DFT results

Q: What does r²SCAN give for an In atom (with a share of the trapped electrons; neighbours O at 2.13, 2.20, 2.25 and 2.26 Å; nearest metal In at 2.97 Å; 1.69 Å from the defect) at an O vacancy (charge 0; the missing O was bonded to 2 In and 1 Zn; nearest metals In at 1.7 Å, Zn at 1.7 Å, In at 1.8 Å, Zn at 3.4 Å and Zn at 3.5 Å) in amorphous In-Zn-O with In:Zn = 1:1 (remark: not checked against measurements; a learned potential made the glass; with the core hole its sign may differ)?
A: The initial-state ΔBE(In 1s) vs. the In mean in the defect-free film is 0.33 eV and the ΔEB(In 1s, initial state) with respect to the same site in the defect-free cell is 0.57 eV.

Task: estimate the transition-state theory on r²SCAN+rVV10 result for the reaction [C5H7O2]* + Ru(tmm)(CO)3 → [C5H7O2]Ru(tmm)(CO)2* + CO (Ru(tmm)(CO)3 = tricarbonyl(trimethylenemethane)ruthenium) at a full inhibitor layer of acetylacetone (enol) (bound by Hacac → C5H7O2* + ½ H2; 2.5 per nm²) on clean Ru(0001) surface (1.57 nm² supercell, gas pressure 10 Pa) (remark: not checked against measurements; with estimated vibrations).
Answer: log10(net TOF / s⁻¹) at 150 °C, without competing reactions -13.8, log10(net TOF / s⁻¹) at 250 °C, without competing reactions -11.4 and log10(net TOF / s⁻¹) at 350 °C, without competing reactions -9.7

Task: estimate the transition-state theory on r²SCAN+rVV10 result for the reaction [C5H9O2]* + HfCp(NMe2)3 → NMe2* + [C5H9O2]Hf(C5H5)(NMe2)2 (HfCp(NMe2)3 = (cyclopentadienyl)tris(dimethylamido)hafnium) at a full inhibitor layer of pivalic acid (bound by tBuCOOH + OH* → C5H9O2* + H2O; 2.8 per nm²) on amorphous SiO2 with 4.1 OH/nm² (1.45 nm² supercell, gas pressure 10 Pa) (remark: not checked against measurements; a spectator ligand has slipped on or left its metal; one patch of a glass that a learned potential made; the slab has a lower form; with estimated vibrations).
Answer: log10 of the pre-exponential factor for the reaction from the adsorbed state in s⁻¹ at 250 °C 9.1 and log10 of the forward rate constant from the adsorbed state (s⁻¹) at 250 °C -14.5

Q: What does r²SCAN+rVV10 give for P42/nmc tetragonal HfO2 containing 3.12% lanthanum and 3.12% niobium on the metal sites (no applied stress, one SQS realization with cell contents Hf30LaNbO64) (remark: the tetragonal cell is distorted, and is tetragonal only on average)?
A: The Bader charge of La (average) is 2.15 e, the Bader charge of Hf (average) is 2.74 e, the Bader charge of Nb (average) is 2.84 e and the Bader charge of O (average) is -1.36 e.